When TiNbWAl (space group #99) is calculated with vdW-DF3-opt2, the electronic density of states near the Fermi level (within about 0.2 eV) is 0.561 states/eV per atom and the ⟨v_F⟩ is 2.765 10⁵ m/s.
We ran GGA-PBEsol on Y2Ni4SnSi3 (space group #38) and found that its electronic density of states near the Fermi level (within about 0.2 eV) is 0.628 states/eV per atom, its Hill shear modulus is 55.11 GPa, its Hill-averaged Young's modulus is 145.5 GPa, its ν_H is 0.320, its v_L (polycrystal) is 5.649 km/s and its polycrystalline transverse sound velocity is 2.907 km/s.
We ran DFT-LDA on Zr5Co (space group P4/mmm) (+4.5% shear strain between [100] and [001]) and found that its electronic density of states near the Fermi level (within about 0.2 eV) is 1.138 states/eV per atom.
We ran HSE on MgPt2In (space group #123) (constrained to the MgNi2In lattice) and found that its electronic density of states near the Fermi level (within about 0.2 eV) is 0.278 states/eV per atom and its ⟨v_F⟩ is 10.04 10⁵ m/s.
We ran BLYP on MgIrGa (space group #107) and found that its electronic density of states near the Fermi level (within about 0.2 eV) is 0.465 states/eV per atom and its ⟨v_F⟩ is 3.509 10⁵ m/s.
We ran HSE on Ca2NiPtGa (space group Imm2) (at 6 GPa) and found that its electronic density of states near the Fermi level (within about 0.2 eV) is 0.360 states/eV per atom.
We ran SCAN on ordered SrMg0.5Zn0.5 (space group #123) (shear strain of +3.38% between the [100] and [001] directions) and found that its electronic density of states near the Fermi level (within about 0.2 eV) is 0.748 states/eV per atom, its ⟨v_F⟩ is 4.407 10⁵ m/s, its ΔE vs. the undeformed cell is 3.234 meV per atom and its shear stress τ is 0.877 GPa.
We ran r²SCAN on AgAl4Si (space group #166) and found that its electronic density of states near the Fermi level (within about 0.2 eV) is 0.263 states/eV per atom, its free-carrier plasma energy averaged over all directions is 6.078 eV, its Drude ħω_p (ab-plane component) is 6.999 eV, its unscreened plasma frequency along c is 3.585 eV, its orientationally averaged ρλ figure of merit is 14.24 10⁻¹⁶ Ω m² and its ab-plane ρ × λ is 10.98 10⁻¹⁶ Ω m².
When In3AlNAs3 (space group #8) is calculated with optB88-vdW, the electronic density of states near the Fermi level (within about 0.2 eV) is 0.111 states/eV per atom.
When MgTi2Cu3 (space group P4/mmm) is calculated with DFT-LDA, the electronic density of states near the Fermi level (within about 0.2 eV) is 1.049 states/eV per atom, the spin polarization P close to the Fermi level is -2.57 % and the largest on-site spin moment is 0.313 μB.
When TiSeTe (space group #186) is calculated with optB88-vdW, the electronic density of states near the Fermi level (within about 0.2 eV) is 0.446 states/eV per atom.
We ran r2SCAN+SOC on Cu2IrGa (space group P4/mmm) and found that its electronic density of states near the Fermi level (within about 0.2 eV) is 0.272 states/eV per atom and its ⟨v_F⟩ is 6.146 10⁵ m/s.
When Ta2Al3 (space group C2/m) (on the lattice of V2Al3) is calculated with GGA-PBEsol, the electronic density of states near the Fermi level (within about 0.2 eV) is 0.434 states/eV per atom, the free-carrier plasma energy averaged over all directions is 4.212 eV and the orientationally averaged ρλ figure of merit is 14.90 10⁻¹⁶ Ω m².
When rock-salt ZrN (space group #225) (shear strain of +4.5% between the [001] and [110] directions) is calculated with HISS, the electronic density of states near the Fermi level (within about 0.2 eV) is 0.260 states/eV per atom, the ⟨v_F⟩ is 12.34 10⁵ m/s and the shear stress τ is 6.191 GPa.
We ran HSE on VCo3Zn2 (space group P4/mmm) and found that its electronic density of states near the Fermi level (within about 0.2 eV) is 0.309 states/eV per atom.
We ran AM05 on ScAg2Al3 (space group #191) (constrained to the ScCu2Al3 lattice) and found that its electronic density of states near the Fermi level (within about 0.2 eV) is 0.274 states/eV per atom.